[r2SCAN meta-GGA] L12 Ag3Au [Pm-3m], on the lattice of Ag3In: Fermi velocity averaged over the Fermi surface = 10.68 10⁵ m/s, unscreened plasma energy averaged over polarisation directions = 8.117 eV, directionally averaged resistivity–mean free path product = 10.22 10⁻¹⁶ Ω m²
[PW91] NiPtCu2 [I4/mmm]: Fermi velocity averaged over the Fermi surface = 3.246 10⁵ m/s
[revPBE] CdAg2 [R-3m] (remark: doubtful): Fermi velocity averaged over the Fermi surface = 11.75 10⁵ m/s
[r2SCAN+rVV10] Cu2TaTi [P-6m2] (remark: doubtful): Fermi velocity averaged over the Fermi surface = 2.644 10⁵ m/s
[rev-vdW-DF2] Al3Ag [Pm-3m], cell parameters taken from CuAl3 (remark: doubtful): Fermi velocity averaged over the Fermi surface = 13.26 10⁵ m/s
[DFT (PBE)] face-centered cubic Ag: Fermi velocity averaged over the Fermi surface = 13.90 10⁵ m/s, unscreened plasma energy averaged over polarisation directions = 8.990 eV, directionally averaged resistivity–mean free path product = 8.669 10⁻¹⁶ Ω m²; vs experimental value: plasma energy = 9.2 eV (Drude fit with constant interband permittivity)
[DFT (PBE)] Al3Rh [Pm-3m] (remark: doubtful): Fermi velocity averaged over the Fermi surface = 5.806 10⁵ m/s
[DFT (PBEsol)] B2 AlIr, -1% (001) biaxial strain (remark: doubtful): Fermi velocity averaged over the Fermi surface = 3.647 10⁵ m/s
[DFT (PBE)] CsCl-type CuPd: Fermi velocity averaged over the Fermi surface = 3.813 10⁵ m/s, unscreened plasma energy averaged over polarisation directions = 5.693 eV, directionally averaged resistivity–mean free path product = 9.698 10⁻¹⁶ Ω m²
[optB86b-vdW] B2 AlCo [Pm-3m], +1% uniaxial strain parallel to [001] (remark: doubtful): Fermi velocity averaged over the Fermi surface = 2.877 10⁵ m/s
[DFT (PBEsol)] hcp La, under 8 GPa pressure: Fermi velocity averaged over the Fermi surface = 4.431 10⁵ m/s, unscreened plasma energy averaged over polarisation directions = 6.897 eV, ωp (basal plane) = 6.469 eV, Drude plasma energy ħω_p along the c axis = 7.683 eV, directionally averaged resistivity–mean free path product = 6.378 10⁻¹⁶ Ω m², basal-plane ρλ = 7.117 10⁻¹⁶ Ω m²
[AM05] hcp Re [P63/mmc], +2.4% biaxial strain in the (0001) plane, other dimensions held (remark: doubtful): Fermi velocity averaged over the Fermi surface = 4.560 10⁵ m/s
[r2SCAN meta-GGA] Ir3Si [Pm-3m], cell parameters taken from Ni3Si (remark: doubtful): Fermi velocity averaged over the Fermi surface = 4.070 10⁵ m/s
[optB88-vdW] Cu2CoTi [P4mm]: Fermi velocity averaged over the Fermi surface = 2.658 10⁵ m/s
[DFT (PBE)] Sn2CuAg [Pmm2], cell parameters taken from AgCuAl2 (remark: doubtful): Fermi velocity averaged over the Fermi surface = 10.47 10⁵ m/s
[DFT-LDA] hcp Zn (remark: doubtful): Fermi velocity averaged over the Fermi surface = 14.92 10⁵ m/s
[r2SCAN meta-GGA] In2NSb [R3m], cell parameters taken from In2NAs (remark: doubtful): Fermi velocity averaged over the Fermi surface = 4.702 10⁵ m/s
[AM05] hcp Ti, under 3 GPa pressure (remark: doubtful): Fermi velocity averaged over the Fermi surface = 2.657 10⁵ m/s
[DFT (PBEsol)] D022 Ga3Ta (remark: doubtful): Fermi velocity averaged over the Fermi surface = 3.750 10⁵ m/s, unscreened plasma energy averaged over polarisation directions = 2.637 eV
[DFT (PBEsol)] hcp Mg [P63/mmc], +4.5% biaxial strain in (10-10), no Poisson relaxation (remark: doubtful): Fermi velocity averaged over the Fermi surface = 9.598 10⁵ m/s, energy difference ΔE with respect to the unstrained lattice = 19.37 meV/atom
[LDA+SOC] beta1-Ni3Si: Fermi velocity averaged over the Fermi surface = 1.483 10⁵ m/s
[r2SCAN meta-GGA] Re2Nb [P-3m1] (remark: doubtful): Fermi velocity averaged over the Fermi surface = 6.451 10⁵ m/s
[rev-vdW-DF2] alpha-Ta2C [P-3m1], under 6 GPa pressure (remark: doubtful): Fermi velocity averaged over the Fermi surface = 4.268 10⁵ m/s
[DFT (PBEsol)] Cu2MoTi [P-6m2] (remark: doubtful): Fermi velocity averaged over the Fermi surface = 3.024 10⁵ m/s
[DFT (PBEsol)] hcp Cd, +1.5% (10-10) biaxial strain: Fermi velocity averaged over the Fermi surface = 13.02 10⁵ m/s, unscreened plasma energy averaged over polarisation directions = 7.990 eV, directionally averaged resistivity–mean free path product = 11.59 10⁻¹⁶ Ω m², average in-plane normal stress (+ tensile, − compressive) = 1.645 GPa
[DFT (PBEsol)] AlCuTi2 [P4/mmm] (remark: doubtful): Fermi velocity averaged over the Fermi surface = 2.544 10⁵ m/s
[LAK] Mo3Ta [P4/mmm]: Fermi velocity averaged over the Fermi surface = 7.167 10⁵ m/s
[r2SCAN+D3(BJ)] Pb3La [Pm-3m], under 2 GPa pressure (remark: doubtful): Fermi velocity averaged over the Fermi surface = 5.649 10⁵ m/s
[r2SCAN meta-GGA] L10 CuNi [P4/mmm]: Fermi velocity averaged over the Fermi surface = 3.114 10⁵ m/s, unscreened plasma energy averaged over polarisation directions = 6.069 eV, ωp (basal plane) = 6.333 eV, Drude plasma energy ħω_p along the c axis = 5.503 eV, directionally averaged resistivity–mean free path product = 6.522 10⁻¹⁶ Ω m², basal-plane ρλ = 5.772 10⁻¹⁶ Ω m²
[SCAN] CuIn2 [P-3m1] (remark: doubtful): Fermi velocity averaged over the Fermi surface = 10.99 10⁵ m/s
[DFT (PBE)] ordered Ta0.5Nb0.5N [P4/mmm], cell parameters taken from TaNbC2 (remark: doubtful): Fermi velocity averaged over the Fermi surface = 7.924 10⁵ m/s
[r2SCAN meta-GGA] L12 ScAl3 [Pm-3m] (remark: doubtful): Fermi velocity averaged over the Fermi surface = 8.240 10⁵ m/s